DFT results

r2SCAN meta-GGA predicts that InAlO3 [P63/mmc] has a total magnetic moment per atom of 0.00 μB per atom.